Calculated properties

a single gas-phase pair of neutral Be and Au atoms (lowest-energy electronic state found) was studied in scalar-relativistic r²SCAN, where its energy separation of the two lowest-lying electronic configurations found at an internuclear distance of 0.15 Å equals 0.55 eV, its energy separation of the two lowest-lying electronic configurations found at an internuclear distance of 0.2 Å equals 0.41 eV, its energy separation of the two lowest-lying electronic configurations found at an internuclear distance of 0.25 Å equals 0.31 eV, its energy separation of the two lowest-lying electronic configurations found at an internuclear distance of 0.3 Å equals 0.03 eV, its energy separation of the two lowest-lying electronic configurations found at an internuclear distance of 0.35 Å equals 0.51 eV and its energy separation of the two lowest-lying electronic configurations found at an internuclear distance of 0.4 Å equals 0.84 eV.

A vacancy–nitrogen defect pair (V_{Zn}–N_{O}) in wurtzite ZnO (charge +1, spin 1, about C1 symmetry, nucleus: Zn with 3 O at 1.92 to 1.94 Å and 1 N at 2.16 Å, 2.16 Å from the atom with the most spin) was studied in DD-PBE0 on HSE06 geometries (remark: the isotropic part lacks core polarization), where its a_iso(⁶⁷Zn) equals 16.7 MHz and its b(⁶⁷Zn) (hyperfine convention A∥ = a + 2b) equals 3.14 MHz.

Within PBEsol on HSE06 geometries, Ge on Si's site next to interstitial H in α-quartz SiO2 (P3221) (charge 0, spin 1/2, about C1 symmetry, nucleus: O with 2 Si at 1.61 to 1.62 Å, 2.79 Å from the atom with the most spin) (remark: this charge is never the stable one) is found to have a ¹⁷O isotropic hyperfine coupling constant of -59.9 MHz, an anisotropic part b of the ¹⁷O hyperfine interaction (A∥ = a_iso + 2b) of -9.34 MHz, an e²qQ/h for ¹⁷O of -5.13 MHz and an integrated spin magnetization in the atom's Voronoi volume of 0.085 electrons.

Within PBEsol ΔSCF on r²SCAN+rVV10 geometries, a C atom (bonded to 2 H and 2 C; 2.9 Å above the adsorbate-free surface's top heavy atom) of intact adsorbed BuSH on clean Si(100)-p(2×2) surface with asymmetric dimers (adsorbed at a surface density of 0.85 × 10¹⁴ per cm²) (remark: not checked against measurements) is found to have a core-level C 1s binding-energy shift (relative to C bonded to 2 H and 2 C in gaseous BuSH, 1.52 and 1.53 Å from its heavy neighbours) of -0.63 eV.

An O atom (bonded to 3 In; 2.98 Å from the defect) at interstitial H (charge +1; as a hydroxyl; nearest metals In at 2.5 Å, In at 2.7 Å, In at 2.8 Å, In at 2.8 Å and In at 2.9 Å) in amorphous In-Zn oxide (In:Zn = 5:1) was studied in r2SCAN (remark: not checked against measurements; a learned potential made the glass; without the cell's charged background, about 0.2 eV higher per unit of positive charge; with the core hole its sign may differ), where its O 1s XPS binding energy shift (initial-state approximation) referenced to the mean of all O sites in the defect-free film equals -0.41 eV and its initial-state chemical shift of the O 1s XPS binding energy from the same atom's defect-free value equals -0.17 eV.

germanium-doped GaAs (F-43m) with a dopant concentration of 8.1×10²⁰ atoms/cm³ (3.7% of the arsenic replaced) (periodically doped with neutral impurities, r2SCAN cell parameters from before doping, excluding SOC) was studied in LAK on r²SCAN geometries (remark: not checked against measurements), where its depth of the Fermi level below the VBM (pristine host, same hole density, compensating jellium) equals 0.246 eV.

the gas-phase reaction ZnMe(OEt) → ZnMe + OEt was studied in a collision-limit estimate on r²SCAN-D4//PBE0-D3(BJ) (remark: not checked against measurements), where its log10 k_∞ (s⁻¹), upper bound, 200 °C equals -19.9, its log10 k_∞ (s⁻¹), upper bound, 300 °C equals -13.2 and its log10 k_∞ (s⁻¹), upper bound, 400 °C equals -8.5.

Within B2GP-PLYP-D3(BJ)//ωB97X-D3(BJ), the gas-phase dissociation PhCF3 → C7H5F2 (SMILES F[C](F)c1ccccc1) + F (parent molecule: trifluoromethylbenzene) (remark: not checked against measurements; spin-contaminated) is found to have an energy required to break the bond at T = 0 K of 5.15 eV.

Within PBE0-D3(BJ)//ωB97X-D3(BJ), neutral loss of SiH3O on electron ionization of gaseous SiF(OSiH3) (products: SiF⁺ + SiH3O + 2 e⁻) (remark: not checked against measurements) is found to have a thermochemical onset at 0 K of 12.98 eV.

the etch reaction in which H3PO4 in water breaks the Zn-O bond of Zn(OH)(H2O)2-OSn(OH)3 (a cluster mimicking IGZO, ITO or another oxide of In, Ga, Zn or Sn) (explicit solvation by 3 further H2O, 1 mol dm⁻³ etchant, mechanism in which the metal first coordinates the new ligand) was studied in LC-ωPBE-D3(BJ)/SMD//B3LYP-D4 (remark: this method missed its lab check; the metal has fewer neighbors than in many solids, so may react far more easily than its film; the metal may hold too few waters; ωB97M-V's barriers on metals are below measured ones; forms with a further bridge, which can be much lower, were left out), where its ΔG‡(25 °C, largest rise from reactants or any earlier minimum) equals 11.3 kJ mol⁻¹ and its log10 of the reaction rate per bond in 1/s from the Eyring equation at 25 °C with 1 M etchant equals 10.8.

Within optB88-vdW//rev-vdW-DF2, the reaction MoO2Br2(g) + 5 SiH3CH3(g) → MoSi2(s) + SiBr2(g) + 2 SiO(g) + 15/2 H2(g) + 5 CH3(g) (remark: this method missed its lab check, putting depositions too far uphill) is found to have a ΔE_rxn (electronic) of 12.63 eV, a ΔG_rxn (200 °C, each gas at 1 bar) of 5.95 eV, a ΔG_rxn (300 °C, each gas at 1 bar) of 4.75 eV and a ΔG_rxn (400 °C, each gas at 1 bar) of 3.54 eV.

Within r²SCAN-D4//ωB97X-D3(BJ), the product complex of the vapor-phase ligand redistribution AlF3 + AlH(CH3)2 → AlHF2 + Al(CH3)2F (spin-zero state) (remark: not checked against measurements) is found to have a H − H(separated reactants) at 298 K of -225.9 kJ mol⁻¹.